r2SCAN molecular dynamics gives one impact of a neutral 25 eV Ne atom on adsorbate-free Cu(111) (0° off normal, aimed 0.1 Å from the uppermost Cu, initial line of flight 0.10 Å from top Cu and 1.36 Å from Cu at depth 2.1 Å, T_sub = 0 K) (remark: not checked against measurements; the pseudopotentials make the closest collision's repulsion too low; one trajectory, not a mean) an exit energy of the reflected Ne of 8.31 eV, an energy ratio E_1/E_0 of the scattered Ne projectile of 33.2 %, a polar emission angle of reflected neon, measured from the target normal of 14 degrees and a Ne scattering angle on reflection (0 = undeflected) of 166 degrees.